Computed values

Calculations on Mn substituting for Ru (site 2 of 2) in 6H-BaRuO3 in P63/mmc (1 in 6) with DFT-r2SCAN yield a highest spin moment of any atom of 2.551 μ_B. Calculations on YCuF6 in R-3 with LMBJ yield a highest spin moment of any atom of 1.411 μ_B. With HSEsol, we obtain for ZrMo3S5Te3 in P3m1 a highest spin moment of any atom of 0.350 μ_B. With DFT-PBEsol, we obtain for Ba2HoTaO6 (barium holmium tantalate) in Fm-3m a highest spin moment of any atom of 3.837 μ_B. With DFT-r2SCAN, we obtain for MgCoO3 in R-3 a highest spin moment of any atom of 0.704 μ_B. With r²SCAN+rVV10, we obtain for K2CuVSe4 (100) in Fddd (4.2 Å film) a highest spin moment of any atom of 2.458 μ_B. With DFT-r2SCAN, we obtain for InCdTiCl6 (11-20) in P312 (13.2 Å film) a highest spin moment of any atom of 0.869 μ_B. With DFT-r2SCAN, we obtain for Sn4Ge4AsO15 in Imm2 a highest spin moment of any atom of 0.456 μ_B. With rMS-RPBEl, we obtain for the neutral Sn vacancy (V_Sn) (site 3 of 6) in Sn6GeSi5 in P3m1 (36-atom cell) a highest spin moment of any atom of 0.000 μ_B. With DFT-PBEsol, we obtain for NpFe4Al8 in I4/mmm a highest spin moment of any atom of 3.140 μ_B. Calculations on the (11-20) surface of PdNiF6 in R-3 (9.8 Å film) with r²SCAN+rVV10 yield a highest spin moment of any atom of 1.698 μ_B. With HSE12s, we obtain for Mo substituting for Hf (Mo_Hf) in Hf2Zr3CrN6 in P-3m1 (1 in 6) a highest spin moment of any atom of 2.543 μ_B.